Computed values

orthorhombic CaCl$_{2}$ [Pbca] by the RPA on a second structure type (on r2SCAN's orbitals) => relative energy of the rutile form by the RPA 3 meV per atom, absolute RPA energy difference from the rutile form 3 meV per atom